First-principles data

Q: What does rev-vdW-DF2 give for Rh(CH3NC(CH3)NCH2)(CO)2/RhAl(110) (Al/Rh-terminated) (remark: some starts fell apart, so it may be short-lived)?
A: The shortest adsorbate-to-substrate Rh–Al bond distance is 2.30 angstrom, the shortest adsorbate-surface Rh-Rh bond length is 2.79 angstrom, the shortest adsorbate-to-substrate C–Rh bond distance is 2.01 angstrom, the shortest adsorbate-to-substrate N–Al bond distance is 2.00 angstrom, the shortest adsorbate-to-substrate N–Rh bond distance is 2.35 angstrom and the longest C-N bond length in the adsorbate is 1.49 angstrom.